Computed values

| Compound | Symmetry | Method | Calculated VBM–CBM gap [eV] |
|---|---|---|---|
| NaAgIn2Se4 | Aem2 | r²SCANh | 1.06 |